optB88-vdW//rev-vdW-DF2 predicts that the reaction SiSiSi* → Si2* + Si* on Mo(110) (remark: the same calculation in rev-vdW-DF2 missed its lab check; no saddle, as the path falls straight to the products) has an energy of the highest point on the proposed path relative to the adsorbed reactant of 0.47 eV.
r2SCAN+rVV10//rev-vdW-DF2 gives the reaction Ru(dmbd)(CO)* → Ru(CO)* + dmbd* on Ru(10-11) (dmbd: 2,3-dimethylbutadiene) (remark: the same calculation in rev-vdW-DF2 missed its lab check; close to its periodic image, so may depend on the cell's size; a much lower path may exist; no saddle, and the path may rise further) an energy of the highest point on the proposed path relative to the adsorbed reactant of 1.15 eV.